DFT results

clean (1̄11) face of HfO₂ in the monoclinic phase, C atom (in CF; bonded to F, and to O and Hf of the surface) of reacted CF2 (split into CF (on Hf and O) and F (on Hf)), adsorbate coverage of 0.76 per nm² by PBEsol ΔSCF on r2SCAN+rVV10 geometries (remark: its lab check passed, but had no case like this; other products may be lower; less sure, as electrons probably drifted into a level that the hole pulls down) => core-level C 1s binding energy (from the vacuum level of the adsorbate-free surface, calibrated to one measured line) 293.54 eV
α-cristobalite SiO2(101) with 4.9 single silanols per nm², C atom (in CH3Cl3W; bonded to 3 H and W) of the adsorbed product of the step O-WCl4* + AlMe3 → O-WMeCl3* + AlMe2Cl (earlier: WCl5 binds at O-H and loses Cl as HCl), coverage 0.61 per nm² by r2SCAN ΔSCF on r2SCAN+rVV10 geometries (remark: its lab check passed, but had no case like this; the product may have lower forms) => core-level C 1s binding energy (from the vacuum level of the adsorbate-free surface, calibrated to one measured line) 289.52 eV